{"formula": "orthorhombic InGa3NP2As", "sg": "No. 25", "case": "+1.5% (001) biaxial strain", "xc": "evGW0@r2SCAN", "theoretical energy band gap [eV]": 0.74}